When a surface Ir atom (bonded to 9 Ir, and to Cl of the adsorbate; 1.2 Å below the adsorbate-free surface's top heavy atom; one of 2 alike) beside intact adsorbed MoO2Cl2 on Ir(111), with a quarter layer of O in fcc hollows (2×2) (coverage 0.98 per nm²) is calculated with r2SCAN ΔSCF on r2SCAN+rVV10 geometries (remark: its lab check passed, but had no case like this; a bond of the surface opens), the Ir 4f7/2 BE (vs. E_F, one-point calibration to experiment) is 60.45 eV, the Ir 4f7/2 core-level shift with respect to the substrate line is -0.35 eV, the initial-state contribution to the substrate-referenced iridium 4f7/2 binding-energy shift is -0.39 eV and the Ir 4f7/2 core-level shift from the substrate line (final-state part only) is 0.04 eV.